First-principles data

Compound & Method & Remark & Result \\
\hline
melt-quenched amorphous Si$_{20.6}$Al$_{9.1}$Y$_{8.4}$O$_{50.7}$N$_{11.1}$ & r2SCAN+rVV10 & a learned potential made the glass; this method failed its lab check; its conductivities tend to be low & κ$_{AF}$(100 K) 0.414 W/(m·K); κ$_{AF}$(150 K) 0.592 W/(m·K); κ$_{AF}$(200 K) 0.721 W/(m·K); κ$_{AF}$(250 K) 0.814 W/(m·K); κ$_{AF}$(400 K) 0.978 W/(m·K); κ$_{AF}$(500 K) 1.03 W/(m·K) \\
melt-quenched amorphous Sb$_3$Te$_7$ & r2SCAN+rVV10 & a learned potential made the glass; this method failed its lab check; its conductivities tend to be low & κ$_{AF}$(600 K) 0.163 W/(m·K) \\
melt-quenched amorphous Sn-Zn-Ga-O (cation ratio Sn:Zn:Ga = 71:22:7) & r2SCAN+rVV10 & a learned potential made the glass; this method failed its lab check; its conductivities tend to be low & κ$_{AF}$(100 K) 0.430 W/(m·K); κ$_{AF}$(150 K) 0.572 W/(m·K); κ$_{AF}$(200 K) 0.672 W/(m·K); κ$_{AF}$(250 K) 0.742 W/(m·K); κ$_{AF}$(400 K) 0.852 W/(m·K); κ$_{AF}$(500 K) 0.886 W/(m·K) \\
melt-quenched amorphous germanium-antimony-selenium (17 at.% Ge, 50 at.% Sb and 33 at.% Se) & r2SCAN+rVV10 & a learned potential made the glass; this method failed its lab check; its conductivities tend to be low & κ$_{AF}$(100 K) 0.146 W/(m·K); κ$_{AF}$(150 K) 0.152 W/(m·K); κ$_{AF}$(200 K) 0.155 W/(m·K); κ$_{AF}$(250 K) 0.156 W/(m·K); κ$_{AF}$(400 K) 0.157 W/(m·K); κ$_{AF}$(500 K) 0.158 W/(m·K) \\
melt-quenched amorphous Si-Zr-B-O (cation ratio Si:Zr:B = 56:23:21) & r2SCAN+rVV10 & a learned potential made the glass; this method failed its lab check; its conductivities tend to be low & κ$_{AF}$(600 K) 0.809 W/(m·K) \\
melt-quenched amorphous boron-carbon (51 at.% B and 49 at.% C, density 1.772 g/cm³) & r2SCAN+rVV10 & a learned potential made the glass; this method failed its lab check; its conductivities tend to be low & κ$_{AF}$(100 K) 0.397 W/(m·K); κ$_{AF}$(150 K) 0.690 W/(m·K); κ$_{AF}$(200 K) 0.964 W/(m·K); κ$_{AF}$(250 K) 1.20 W/(m·K); κ$_{AF}$(400 K) 1.65 W/(m·K); κ$_{AF}$(500 K) 1.82 W/(m·K) \\
melt-quenched amorphous Si:H (9 at.% H, density 2.364 g/cm³) & r2SCAN+rVV10 & a learned potential made the glass; this method failed its lab check; its conductivities tend to be low & κ$_{AF}$(100 K) 0.428 W/(m·K); κ$_{AF}$(150 K) 0.560 W/(m·K); κ$_{AF}$(200 K) 0.637 W/(m·K); κ$_{AF}$(250 K) 0.683 W/(m·K); κ$_{AF}$(400 K) 0.745 W/(m·K); κ$_{AF}$(500 K) 0.762 W/(m·K) \\
amorphous Si61Sr39 oxide & r2SCAN+rVV10 & a learned potential made the glass; this method failed its lab check; its conductivities tend to be low & κ$_{AF}$(600 K) 0.706 W/(m·K) \\
melt-quenched amorphous In-Ga-Sn-Zn-O (cation ratio In:Ga:Sn:Zn = 33:26:22:19) & r2SCAN+rVV10 & a learned potential made the glass; this method failed its lab check; its conductivities tend to be low & κ$_{AF}$(600 K) 0.894 W/(m·K) \\
melt-quenched amorphous Sn-Zn-Al-In-O (cation ratio Sn:Zn:Al:In = 49:26:18:7) & r2SCAN+rVV10 & a learned potential made the glass; this method failed its lab check; its conductivities tend to be low & κ$_{AF}$(100 K) 0.422 W/(m·K); κ$_{AF}$(150 K) 0.572 W/(m·K); κ$_{AF}$(200 K) 0.678 W/(m·K); κ$_{AF}$(250 K) 0.753 W/(m·K); κ$_{AF}$(400 K) 0.873 W/(m·K); κ$_{AF}$(500 K) 0.909 W/(m·K) \\
melt-quenched amorphous La-Hf-Sc-O (cation ratio La:Hf:Sc = 46:40:14) & r2SCAN+rVV10 & a learned potential made the glass; this method failed its lab check; its conductivities tend to be low & κ$_{AF}$(100 K) 0.410 W/(m·K); κ$_{AF}$(150 K) 0.554 W/(m·K); κ$_{AF}$(200 K) 0.655 W/(m·K); κ$_{AF}$(250 K) 0.725 W/(m·K); κ$_{AF}$(400 K) 0.829 W/(m·K); κ$_{AF}$(500 K) 0.859 W/(m·K) \\
melt-quenched amorphous ITZO (Zn:Sn:In = 64:31:5) & r2SCAN+rVV10 & a learned potential made the glass; this method failed its lab check; its conductivities tend to be low & κ$_{AF}$(100 K) 0.454 W/(m·K); κ$_{AF}$(150 K) 0.592 W/(m·K); κ$_{AF}$(200 K) 0.686 W/(m·K); κ$_{AF}$(250 K) 0.750 W/(m·K); κ$_{AF}$(400 K) 0.848 W/(m·K); κ$_{AF}$(500 K) 0.877 W/(m·K) \\
melt-quenched amorphous Si-Mg-O (cation ratio Si:Mg = 61:39) & r2SCAN+rVV10 & a learned potential made the glass; this method failed its lab check; its conductivities tend to be low & κ$_{AF}$(100 K) 0.485 W/(m·K); κ$_{AF}$(150 K) 0.695 W/(m·K); κ$_{AF}$(200 K) 0.840 W/(m·K); κ$_{AF}$(250 K) 0.941 W/(m·K); κ$_{AF}$(400 K) 1.11 W/(m·K); κ$_{AF}$(500 K) 1.17 W/(m·K) \\
melt-quenched amorphous Hf$_{26.1}$Mg$_{12.9}$O$_{53.1}$N$_{7.9}$ & r2SCAN+rVV10 & a learned potential made the glass; this method failed its lab check; its conductivities tend to be low & κ$_{AF}$(600 K) 0.969 W/(m·K) \\
amorphous Zr47Ti31Hf11Y11 oxide & r2SCAN+rVV10 & a learned potential made the glass; this method failed its lab check; its conductivities tend to be low & κ$_{AF}$(600 K) 1.16 W/(m·K) \\
melt-quenched amorphous SiC$_{1.381}$ (density 2.608 g/cm³) & r2SCAN+rVV10 & a learned potential made the glass; this method failed its lab check; its conductivities tend to be low & κ$_{AF}$(100 K) 0.492 W/(m·K); κ$_{AF}$(150 K) 0.780 W/(m·K); κ$_{AF}$(200 K) 0.983 W/(m·K); κ$_{AF}$(250 K) 1.12 W/(m·K); κ$_{AF}$(400 K) 1.33 W/(m·K); κ$_{AF}$(500 K) 1.40 W/(m·K) \\